| Compound | Symmetry | System | Functional | Calculated band gap [eV] | lab value |
|---|---|---|---|---|---|
| PbI2 (lead diiodide) | - | two-dimensional crystal | HSEsol | 3.22 | - |
| LiBiS2 | P4/mmm | - | DFT-PBEsol | 0.00 | - |
| CoZnOTe | P3m1 | - | DFT-PBEsol | 0.00 | - |
| BiSbSTe2 | - | two-dimensional crystal, bilayer, 0° twist, Te atop Te | DFT (LDA) | 0.43 | - |
| ordered YAl0.5Ga0.5N2 | P3m1 | m/n superlattice, m = 1, n = 1 | HSE06@PBE | 2.33 | - |
| NiPdGeSi | Pm | m/n superlattice, m = 2, n = 2 | WC | 0.00 | - |
| GeBrI | - | two-dimensional crystal, bilayer, parallel stacking, I over Ge | hybrid DFT (HSE06) | 2.71 | - |
| MoSeTe | - | sheet | hybrid DFT (HSE06) | 1.87 | - |
| Ba2TiRuO6 | P4/mmm | - | DFT-PBE | 0.00 | - |
| BaSrHfSnO6 | F-43m | m/n superlattice, m = 1, n = 1 | DFT (r2SCAN) | 4.86 | - |
| ordered Zr0.5Ti0.5Si | P21/m | - | DFT (r2SCAN) | 0.00 | - |
| ScN (scandium(III) nitride) | Fm-3m | - | DFT (r2SCAN) | 0.34 | band gap 0.9 eV |
| Al3P2As | Cm | - | PBE0@PBE | 3.10 | - |
| PdPtGe2 | Pmc21 | 1 + 1 superlattice | MS2 | 0.00 | - |
| Ta2MoCo | Fm-3m | - | DFT-PBEsol | 0.00 | - |
| Sc4AlGaN6 | P4/mmm | m/n superlattice, m = 1, n = 1 | LDA (VWN) | 0.20 | - |
| Nb6InPt | P-4m2 | m/n superlattice, m = 2, n = 2 | DFT (LDA) | 0.00 | - |
| HfZr2MoC2N2 | Cm | m/n superlattice, m = 1, n = 1 | DFT (LDA) | 0.00 | - |
| rock-salt caesium chloride | Fm-3m | - | DFT (r2SCAN) | 5.50 | CsCl (Pm-3m): band gap 8.2 eV |
| CsLuSeS | P21/m | m/n superlattice, m = 2, n = 2 | HSE06@PBE | 2.75 | - |
| Ga2Al2As3Sb | C2 | - | HSE06@PBE | 1.47 | - |
| CsSnClI2 | Pmmm | - | HSE06@PBE | 2.17 | - |
| SnZnTe2 | - | two-dimensional crystal, bilayer, parallel stacking, Te above a hollow site | PBEsol+D3(BJ) | 0.32 | - |
| HfSiO4 (hafnium(IV) silicate) | F-43m | - | DFT-PBEsol | 4.82 | HfSiO4 (amorphous): band gap 6.0 eV |